Calculated properties

HSE06 predicts that Zr₂WC₂ (P4/mbm) has a calculated energy band gap of 0.0 eV.

r2SCAN predicts that Ru₆Al₄SiGe (C2/m) (+1% [100] uniaxial strain) has a calculated energy band gap of 0.0 eV.

optB88-vdW predicts that CaSnTi₂O₆ (P4mm) has a calculated energy band gap of 1.4 eV.

HSE12s predicts that Ti5Ta (P-62m) (+2.4% uniaxial strain along [0001], other dimensions held) has a calculated energy band gap of 0.0 eV.

MVS predicts that Tl2SrZn2S4 (C2/m) has a calculated energy band gap of 2.3 eV.

PBEsol predicts that La2Mo4O15 (P21/c) (+0.5% biaxial strain in the (001) plane) has a calculated energy band gap of 3.3 eV.

r2SCAN+D3(BJ) gives Ti4SnS10 (C2/m) a calculated energy band gap of 0.4 eV.

PBEsol gives CsRbNa4As2 (Pmm2) (remark: doubtful: the gap is so narrow that the bands may be crossed or inverted) a calculated energy band gap of 0.0 eV.